Computed values

At the r2SCAN+rVV10 level, Si(OEt)4 adsorbed on a free monolayer of WS2 (coverage 0.72 per nm², intact) shows a shortest nonbonded H···S distance between adsorbate H and surface S of 2.86 Å.